Computed values

Within r²SCAN on r²SCAN+rVV10 geometries, a surface O atom (bonded to Si, and to Zn of the adsorbate; 0.2 Å below the adsorbate-free surface's top heavy atom) beside the adsorbed product of the step O-ZnMe* + O3 → O-Zn(OOOMe)* (earlier: ZnMe2 binds at O-H and loses Me as CH4) on α-cristobalite SiO₂ (101) with silanol number αOH = 4.9 nm⁻² (single silanols) (0.61 nm⁻² coverage) (remark: the product may have lower forms) is found to have a net Bader charge of the oxygen atom in the ground state of -1.46 e and a net Bader charge of the core-ionized oxygen atom, core-hole charge included of -0.82 e.